First-principles data

| Formula | Case | Functional | Remark | Quadrupole coupling C_Q of ¹⁷O [MHz] |
|---|---|---|---|---|
| amorphous InGaZnO4 of low density (5.53 g/cm³) | O atom (bonded to 2 In and 1 Zn at 1.89 to 2.11 Å), defect-free, quenched sample 8 | LAK on r2SCAN geometries | such values missed their lab check; a learned potential made the glass | 3.78 |